DFT results

r2SCANh gives Bi4Ge3O12 (space group I-43d) a heat of formation of -1.6 eV per atom.